Simulation summary

1. 0.5 ML O(3-fold hollow)/Mo(110)-(2×1), surface Mo atom (bonded to 10 Mo, and to O of the adsorbate; 1.2 Å below the adsorbate-free surface's top heavy atom) beside reacted Si(OEt)4 (split into C6H15O3Si (on Mo and O) and C2H5O (on Mo)), adsorption density 0.89 nm⁻²: PBEsol ΔSCF on r2SCAN+rVV10 geometries (remark: its lab check passed, but had no case like this; other products may be lower) core-level Mo 3d5/2 binding energy (from the Fermi level, calibrated to one measured line) 227.81 eV, core-level Mo 3d5/2 binding-energy shift (relative to the substrate's own line) -0.09 eV
2. Si(001)-(2×1):H with a single P atom directly beneath the reaction site, reaction BH3(g) + H* → BH2* + H2(g) (exchange with a surface group; the two bonds swap partners) at a surface Si atom, cell cross-section 2.36 nm² parallel to the surface: rev-vdW-DF2//r2SCAN+rVV10 (remark: not checked against measurements; a higher saddle may lie on the way; the saddle covers only a later part of the step) activation barrier (from the adsorbed state) 0.63 eV, transition-state energy (relative to the separated reactants) -0.21 eV
3. clean W(110), reaction Hf(NMe2)4 → C8H23HfN4* + H* (by C-H scission; Hf(NMe2)4 = tetrakis(dimethylamido)hafnium) at a full inhibitor layer of pyrrole (bound by pyrrole → C4H4N* + ½ H2; 4.7 per nm²), 1.48 nm² surface unit cell, gas-phase pressure of 10 Pa: transition-state theory on rev-vdW-DF2//r2SCAN+rVV10 (remark: not checked against measurements; a product has no bond to the surface, and might desorb; an unconfirmed saddle; assumes that the H is carried off; with estimated vibrations) log10 of the net rate per site in s⁻¹, ignoring competing reactions (150 °C) -18.7, log10 of the net rate per site in s⁻¹, ignoring competing reactions (250 °C) -16.4, log10 of the net rate per site in s⁻¹, ignoring competing reactions (350 °C) -14.9
4. InGaZnO4 (amorphous), O atom (bonded to 3 In and 1 Ga; 2.92 Å from the defect) at interstitial H (charge -1; as a hydroxyl; nearest metals Zn at 2.4 Å, Zn at 2.5 Å, Zn at 2.6 Å, In at 2.6 Å and Ga at 2.8 Å): r²SCAN (remark: not checked against measurements; a learned potential made the glass; it may ionize in a larger cell; metals trap two of the electrons, and in HSE06 such forms are almost never as stable as charge +1; without the cell's charged background, about 0.2 eV higher per unit of positive charge; with the core hole its sign may differ) initial-state O 1s binding-energy shift (relative to its element's mean in the defect-free film) 0.02 eV, initial-state O 1s binding-energy shift (relative to the same atom without the defect) -0.05 eV
5. an SnS-type monolayer of SnSe, at -2% strain along the zigzag axis with the other axis held, relaxed from a polar start: r²SCAN (remark: not checked against measurements) valence band maximum relative to the vacuum above -4.619 eV, conduction band minimum relative to the vacuum above -3.318 eV
6. dehydrated a-SiO2 surface carrying free OH groups (1.4 per nm²) alongside strained, exposed Si atoms, O atom (bonded to C and Hf; one of 2 alike) of intact adsorbed Hf(OMe)4, adsorption density 0.69 nm⁻²: PBEsol ΔSCF on r2SCAN+rVV10 geometries (remark: not checked against measurements; one small patch, and a learned potential made the glass; the surface is metastable, as it has a lower form; at best metastable, as a reacted form is lower) core-level O 1s binding-energy shift (relative to O bonded to C and Hf in gaseous Hf(OMe)4) 1.01 eV
7. SiO2 on (001) silicon, model's 109 Si atoms bonded to four Si in the Si in a stack: PBEsol on HSE06 geometries (remark: atoms' shifts narrowly missed their lab check; one small model of the interface; the frozen core made Si's shifts 12% too large in test molecules) mean initial-state Si 2p binding-energy shift (relative to the mean line inside the Si) -0.03 eV, lowest initial-state Si 2p binding-energy shift (relative to the mean line inside the Si) -0.49 eV, highest initial-state Si 2p binding-energy shift (relative to the mean line inside the Si) 0.27 eV
8. 5-cation-layer unsupported (010) slab of polar Pmn2_1 HfO2, indices in the a, b, c = 3.4, 5.1, 3.8 Å setting, adsorbate-free: r2SCAN+rVV10 (remark: the same calculation in HSE06 missed its lab check; the k-mesh can miss a band edge) ionisation energy (from the bulk band edge, face with the higher vacuum level) 8.43 eV, ionisation energy (from the bulk band edge, face with the lower vacuum level) 7.77 eV
9. AlH(EtCp) adsorbed on Al-terminated RuAl(100): rev-vdW-DF2 net Bader charge on the adsorbate 0.12 e, work function change on adsorption (one adsorbate per 1.07 nm²) -0.27 eV, highest harmonic wavenumber of the adsorbate 3131 cm-1
10. gas-phase dissociation Ru(allyl)Cl(CO)3⁻ (rearranged) → Ru(allyl)Cl(CO)2⁻ + CO: ωB97M-V//ωB97X-D3(BJ) (remark: not checked against measurements) dissociation energy at 0 K 0.55 eV
11. YAgSb2 (space group P4/nmm), r2SCAN structure: r²SCAN mean Fermi velocity 10.1 ×10⁵ m/s
12. amorphous Al2O3 surface bearing 7.2 OH groups per nm², reaction O-[C3H9Si]* + AlMe3 → O-AlMe2* + [C3H9Si]Me (AlMe3 = trimethylaluminium) at a full inhibitor layer of (dimethylamino)trimethylsilane (bound by SiMe3(NMe2) + H* → SiC3H9* + C2H7N; 2.7 per nm²), less one molecule per cell,, 1.11 nm² surface unit cell, gas-phase pressure of 10 Pa: transition-state theory on optB88-vdW//r2SCAN+rVV10 (remark: not checked against measurements; from a constrained structure, not a true saddle; one patch of a glass that a learned potential made; the slab has a lower form; with estimated vibrations) log10 of the net rate per site in s⁻¹, ignoring competing reactions (150 °C) -12.2, log10 of the net rate per site in s⁻¹, ignoring competing reactions (250 °C) -7.4, log10 of the net rate per site in s⁻¹, ignoring competing reactions (350 °C) -4.3
13. the gas-phase ligand exchange Al(CH3)2Cl + Al(CH3)2Cl → Al(CH3)Cl2 + Al(CH3)3: PBE0-D3(BJ)//ωB97X-D3(BJ) (remark: not checked against measurements) reaction enthalpy at 298 K 17.9 kJ/mol
14. tetragonal PbTiO3 (space group P4mm, #99), magnesium incorporated on the lead sublattice (MgPb), chemical potentials referenced to the elemental phases: r2SCAN with HSE06 band edges (remark: not checked against measurements) formation energy with Fermi level in mid gap -2.29 eV, most stable charge with Fermi level in mid gap 0.00 e
15. wurtzite AlN with 8.33% Ca and 8.33% Hf on the cation sublattice, unstressed, one Al40Ca4Hf4N48 SQS, uniform polarity inversion across the flat-layer hexagonal state: r2SCAN+rVV10 (remark: this method missed its lab check; real films switch at far lower fields) intrinsic coercive field from the path's steepest slope (forward) 24.0 MV/cm, intrinsic coercive field from the path's steepest slope (backward) 22.0 MV/cm
16. bare Ge(100), with buckled dimers (p(2×2)), etch step (*Ge)2(*GeCl)GeCl → (*Ge)2GeCl2 + *Ge (Cl moving from its neighbour; once the site has reacted with 1 Cl2), 1.28 nm² cell: RPBE//r2SCAN+rVV10 (remark: r2SCAN+rVV10 missed its lab check on barriers) activation barrier 1.47 eV
17. Ru(0001)-p(2×2)-O (θ = 1/4, hcp sites), Cl atom (bonded to Si) of intact adsorbed SiH2Cl2, adsorption density 0.99 nm⁻²: r2SCAN+rVV10 (remark: at best metastable, as a reacted form is lower) bond length Cl-Si 2.04 Å, height above the adsorbate-free surface's top heavy atom 4.3 Å
18. transition state for the gas-phase ligand-exchange reaction WOCl4 + AlH3 → WH(O)Cl3 + AlH2Cl, step 2 of the 2-step singlet mechanism: ωB97X-V Al-Cl distance (bond that the reaction forms) 2.22 Å, Al-Cl Mayer bond order (bond that the reaction forms) 0.79
19. reaction Ni(iPr-amd)* → Ni(CH3CH(CH3)NC(CH3)NC(CH3)CH3)* + H* on Ni-terminated δ-Ni2Si(100) (axes b < a < c), iPr-amd: N,N'-diisopropylacetamidinate: rev-vdW-DF2 (remark: this method puts whole depositions too far uphill) reaction energy (each species adsorbed separately) 0.10 eV
20. gaseous Ru(OH), name: hydroxoruthenium: ωB97M-V//ωB97X-D3(BJ) change in the cation's energy on relaxing from the neutral's geometry -0.10 eV
21. MgO (space group Fm-3m, #225), phosphorus incorporated on the oxygen sublattice (PO), charge 0, spin 1/2, about D3d symmetry, nucleus: O with 6 Mg at 2.09 to 2.18 Å, 3.01 Å from the atom with the most spin, mean of 6 alike: HSE06 net p spin on the atom (in its PAW sphere) 0.033 electrons
22. gas-phase cleavage of the parent ion CHF2I⁺ into the fragment ion CHF2⁺ and atomic I: ωB97M-V//ωB97X-D3(BJ) (remark: not checked against measurements) dissociation energy at 0 K 0.94 eV
23. non-crystalline In–Ga–Zn oxide with [In]:[Ga]:[Zn] = 3:1:1, Ga atom (bonded to 4 O; 3.40 Å from the defect) at interstitial H (charge +1; as a hydroxyl; nearest metals Ga at 2.6 Å, In at 2.6 Å, In at 2.6 Å, In at 3.0 Å and Zn at 3.2 Å): r²SCAN (remark: not checked against measurements; a learned potential made the glass; without the cell's charged background, about 0.2 eV higher per unit of positive charge; with the core hole its sign may differ) initial-state Ga 1s binding-energy shift (relative to its element's mean in the defect-free film) 0.12 eV, initial-state Ga 1s binding-energy shift (relative to the same atom without the defect) 0.01 eV
24. vacant O site near the junction of HfO2 with the (001) surface of Si, d = 6.5 Å into a-HfO2 from interface #1, Si(001) (upper face)/HfO2, site CN = 3 (to Hf): HSE06 (remark: one site in one model; this method missed its lab check) isotropic Hf-177 hyperfine coupling of the atom with the most spin (charge state +1) 136.6 MHz
25. non-crystalline In–Ga–Zn oxide with [In]:[Ga]:[Zn] = 4:2:3, O atom (bonded to 2 In and 1 Ga; 3.62 Å from the defect) at interstitial H (charge +1; as a hydroxyl; nearest metals Zn at 2.2 Å, Zn at 2.6 Å, In at 2.6 Å, In at 2.7 Å and In at 2.8 Å): HSE06 on r2SCAN geometries (remark: such values missed their lab check; a learned potential made the glass) quadrupole coupling C_Q of ¹⁷O 6.31 MHz
26. wurtzite CdS, phosphorus incorporated on the sulfur sublattice (PS): r2SCAN+rVV10 distance from the P atom to its nearest neighbour, S (charge +3) 2.17 Å, displacement of the P atom from the lattice site (charge +3) 2.22 Å, distance from the P atom to its nearest neighbour, Cd (charge 0) 2.49 Å, displacement of the P atom from the lattice site (charge 0) 0.07 Å
27. Mo(OH)Cl4* → MoCl4* + OH* on the Si-terminated (10-11) surface of hexagonal MoSi2: RPBE//rev-vdW-DF2 (remark: the surface itself rearranges) activation barrier from the adsorbed reactant 0.63 eV
28. Ce-substituted Pca2₁ HfO2, 3.12% of cation sites, mechanically free, single Hf31CeO64 SQS, monodomain, long axis as 1, polarization as 3, sign of P taken from the fluorite reference: HSE06 (remark: not checked against measurements) piezoelectric constant d33 -1.8 pm/V, piezoelectric constant d31 -3.8 pm/V, piezoelectric constant d32 -1.5 pm/V, piezoelectric constant d15 -3.3 pm/V, piezoelectric constant d24 5.5 pm/V, piezoelectric constant d33,f of a clamped film (along c) -3.25 pm/V
29. amorphous InGaO_x (In/Ga = 1/5), metal atom (of those within 4 Å) whose 1s level changes most at interstitial H (charge +1): HSE06 ΔSCF on r2SCAN geometries (remark: not checked against measurements; a learned potential made the glass; without the cell's charged background, about 0.2 eV higher per unit of positive charge; some sites include a lasting rearrangement of the glass) core-level Ga 2p binding-energy shift (relative to its element's mean in the defect-free film, mean over 7 sites where that is Ga) 0.23 eV, core-level Ga 2p binding-energy shift (relative to its element's mean in the defect-free film, lowest of 7 sites where that is Ga) -0.17 eV, core-level Ga 2p binding-energy shift (relative to its element's mean in the defect-free film, highest of 7 sites where that is Ga) 0.70 eV, core-level Ga 2p binding-energy shift (relative to its element's mean in the defect-free film, mean over the 4 sites where it's bonded to 4 O) 0.21 eV, core-level Ga 2p binding-energy shift (relative to its element's mean in the defect-free film, mean over the 3 sites where it's bonded to 5 O) 0.25 eV
30. SiH3(NEt2) adsorbed on bare Si(100), with buckled dimers (p(2×2)), coverage 0.85 per nm², reacted: split into SiH3 (on Si) and C4H10N (on Si), 1 Si-N bond opened: r2SCAN+rVV10 (remark: this method missed its lab check; other products may be lower) reactive adsorption energy from the gas (negative if exothermic) -2.64 eV
31. (111) slab in vacuum with 5 cation layers cleaved from bulk cubic ZrO2 (space group P-43m), H2O uptake: 4 per 45 Å² per face: r2SCAN+rVV10 (remark: not checked against measurements; the film left that phase as it relaxed, and what it became depends on the search; some molecules are loosely bound and turn easily; sensitive to the arrangement of H) mean cation Bader charge in cation layer 1 (counted from the face with the higher vacuum level) 2.69 e, mean cation Bader charge in cation layer 2 (counted from the face with the higher vacuum level) 2.69 e, mean cation Bader charge in cation layer 3 (counted from the face with the higher vacuum level) 2.69 e, mean cation Bader charge in cation layer 4 (counted from the face with the higher vacuum level) 2.69 e, mean cation Bader charge in cation layer 5 (counted from the face with the higher vacuum level) 2.69 e
32. non-crystalline In–Ga–Zn oxide with [In]:[Ga]:[Zn] = 2:2:1, Zn atom (neighbours O at 1.94, 1.97, 2.00 and 2.00 Å; nearest metal Ga at 3.05 Å; 2.59 Å from the defect) at interstitial H (charge +1; as a hydroxyl; nearest metals Zn at 2.4 Å, In at 2.4 Å, Zn at 2.6 Å, Ga at 2.7 Å and Zn at 2.9 Å): r2SCAN ΔSCF (remark: not checked against measurements; a learned potential made the glass; without the cell's charged background, about 0.2 eV higher per unit of positive charge) core-level Zn 2p binding-energy shift (relative to its element's mean in the defect-free film) 0.27 eV